DFT results

Cu2CdTiS4 (I-42m) | HSE06+D3(BJ) | computed smallest direct gap 1.933 eV